formula, space group, system, experiment, method, remark, result
YTaPt2, Amm2, -, -, SevenNet-0 (machine-learned potential), -, lowest zone-center optical phonon frequency (negative if imaginary) 56.44 cm-1
cubic strontium fluoride, No. 225, +1.2% biaxial strain in the (110) plane, -, MACE-MPA-0 (machine-learned potential), -, E_strained − E_unstrained 1.727 meV atom⁻¹; direction-averaged in-plane stress σip (positive for tension) 1.337 GPa
Pb2Sn4S3Se3, Pm, -0.5% uniaxial strain along [001], -, PBE, -, mean atomic volume 27.2 Å3/atom
InGaS2, P-6m2, -, -, PET-OMat-S+D3(BJ) (machine-learned potential), -, enthalpy of formation -0.64 eV atom⁻¹
Ga2AlPAs2, No. 156, +1.2% uniaxial strain along [0001], -, PBE, without LO-TO splitting, highest optical phonon frequency at Γ 405 cm-1
TaTiRu2Co2, No. 44, -3% biaxial strain in the (010) plane, -, LDA, -, density of states within about 0.2 eV of the Fermi energy 1.214 states/eV per atom
Pb2SnTiO6, No. 99, -, -, r2SCAN0, -, computed electronic band gap 3.92 eV
WMoS4, P-6m2, +2.4% uniaxial strain along [0001], -, PBE+D3(BJ), -, ε(0) 11.8
BiSbSe2Te, No. 160, -, -, LDA, -, lowest zone-center optical phonon frequency (negative if imaginary) 49.05 cm-1
VFe2Co, No. 123, +1.5% uniaxial strain along [100], -, rev-vdW-DF2, doubtful, density of states within about 0.2 eV of the Fermi energy 1.044 states/eV per atom; average vF 2.148 10⁵ m/s; electron spin polarization in an energy window around EF -68.53 %; maximum spin magnetic moment on a single atom 1.735 μB
CdI2-type magnesium iodide, -, "+1.6% biaxial strain in the (0001) plane, other dimensions held", -, r2SCAN+D3(BJ), -, lowest zone-center optical phonon frequency (negative if imaginary) 64.94 cm-1
H2Hg2SiO5, Imm2, -, -, r2SCAN, -, mean atomic volume 14.4 Å3/atom
Mn2Si5, No. 123, -, -, MACE-MPA-0 (machine-learned potential), without LO-TO splitting, highest optical phonon frequency at Γ 427 cm-1
Ga5AlP6, No. 8, -, -, PBE, doubtful, me* 0.16 m₀
TaC, R3m, -, "TaC (NaCl type, Fm-3m): density 14.53 g/cm³ (theoretical density)", PBEsol, -, mass per unit volume 11.51 g/cc; average nearest-neighbor distance 1.921 Å; a 3.332 Å; c-axis length 34.76 Å; mean radius of the first coordination shell around the tantalum site 2.083 Å
Mn2PdZn, P4/mmm, -1.2% biaxial strain in the (001) plane, -, PBE, not the ground state, density of states within about 0.2 eV of the Fermi energy 0.615 states/eV per atom; average vF 4.198 10⁵ m/s; electron spin polarization in an energy window around EF -41.11 %; maximum spin magnetic moment on a single atom 3.635 μB; E_strained − E_unstrained 0.766 meV atom⁻¹; direction-averaged in-plane stress σip (positive for tension) -0.648 GPa